DFT-HSE06 run on PbMnF6 (R-3) finished: largest atomic magnetic moment = 2.53 μB, saturation magnetization = 0.00 T, magnetic energy difference ΔE = E_other − EFM (lowest-energy other order) = -1 meV per magnetic atom
DFT-r2SCAN run on Pb2TiReO6 (I4/m) finished: largest atomic magnetic moment = 1.21 μB, saturation magnetization = 0.00 T, magnetic energy difference ΔE = E_other − EFM (lowest-energy other order) = -175 meV per magnetic atom
DFT-r2SCAN run on Rb3Na2Os2O11 (P1) (remark: the magnetic order is undecided) finished: largest atomic magnetic moment = 0.73 μB, saturation magnetization = 0.04 T, magnetic energy difference ΔE = E_other − EFM (lowest-energy other order) = 0.0 meV per magnetic atom
DFT-r2SCAN run on MnNi6AlH2 (Fm-3m) finished: largest atomic magnetic moment = 3.80 μB, saturation magnetization = 0.66 T, absolute DOS spin polarization at EF = 43 %, magnetic energy difference ΔE = E_other − EFM (lowest-energy other order) = 66 meV per magnetic atom
DFT-r2SCAN run on ZrFe2Co4P4 (Amm2) finished: largest atomic magnetic moment = 1.09 μB, saturation magnetization = 0.34 T, absolute DOS spin polarization at EF = 9 %, magnetic energy difference ΔE = E_other − EFM (lowest-energy other order) = 54 meV per magnetic atom
r²SCAN+rVV10 run on 1T-LiVS2 finished: largest atomic magnetic moment = 1.61 μB, saturation magnetization = 0.00 T, absolute DOS spin polarization at EF = 0.0 %
r²SCAN+U run on MnTcI3Br3 (P1) finished: largest atomic magnetic moment = 4.52 μB, saturation magnetization = 0.00 T, magnetic energy difference ΔE = E_other − EFM (lowest-energy other order) = -14.1 meV per magnetic atom
DFT-r2SCAN run on Mg4Zr5Zn (P4mm) finished: largest atomic magnetic moment = 0.07 μB, saturation magnetization = 0.01 T, absolute DOS spin polarization at EF = 0.0 %, magnetic energy difference ΔE = E_other − EFM (lowest-energy other order) = 1 meV per magnetic atom
DFT-r2SCAN run on LiFe6Zn2Ge4 (P6/mmm) (remark: the magnetic order is undecided) finished: largest atomic magnetic moment = 2.46 μB, saturation magnetization = 0.00 T, absolute DOS spin polarization at EF = 0.0 %, magnetic energy difference ΔE = E_other − EFM (lowest-energy other order) = -2.9 meV per magnetic atom
DFT-r2SCAN run on Ag2RuOsO6 (Imma) finished: largest atomic magnetic moment = 1.22 μB, saturation magnetization = 0.01 T, absolute DOS spin polarization at EF = 72 %
r²SCAN+rVV10 run on GdGaF6 (R-3) finished: largest atomic magnetic moment = 6.85 μB, saturation magnetization = 0.74 T, magnetic energy difference ΔE = E_other − EFM (lowest-energy other order) = 0.0 meV per magnetic atom
r²SCAN+D3 run on ZrI2 (R-3) finished: largest atomic magnetic moment = 0.28 μB, saturation magnetization = 0.04 T, magnetic energy difference ΔE = E_other − EFM (lowest-energy other order) = 23 meV per magnetic atom
r²SCAN+U run on RbCoO2 (I-42d) finished: largest atomic magnetic moment = 2.72 μB, saturation magnetization = 0.00 T, magnetic energy difference ΔE = E_other − EFM (lowest-energy other order) = -261 meV per magnetic atom
DFT-r2SCAN run on YFeO3 (R3c) finished: largest atomic magnetic moment = 3.76 μB, saturation magnetization = 0.00 T, magnetic energy difference ΔE = E_other − EFM (lowest-energy other order) = -279 meV per magnetic atom; vs measured: YFeO3 (Pnma): saturation magnetisation = 0.01049 T (weak ferromagnetism of canted antiferromagnet)
DFT-r2SCAN run on NpPt2GeSi (P4/nmm) finished: largest atomic magnetic moment = 3.75 μB, saturation magnetization = 0.00 T, absolute DOS spin polarization at EF = 0.0 %, magnetic energy difference ΔE = E_other − EFM (lowest-energy other order) = -9 meV per magnetic atom
DFT-r2SCAN run on SrOsO3 (Pnma) finished: largest atomic magnetic moment = 0.98 μB, saturation magnetization = 0.38 T, absolute DOS spin polarization at EF = 90 %, magnetic energy difference ΔE = E_other − EFM (lowest-energy other order) = 14 meV per magnetic atom